At the r²SCAN level, Ca6MoW3O18 (space group R3) shows a density ρ of 4.939 g/cm3, an avg. NN distance r_NN of 1.972 Å, an a-axis lattice constant of 9.660 Å, a c-axis length of 14.68 Å and a mean bond length between the Ca site and its 12 nearest neighbours of 2.978 Å.
According to r2SCAN+D3(BJ), Hf3SSe5 (space group P31m) has an E_f of -1.62 eV atom⁻¹.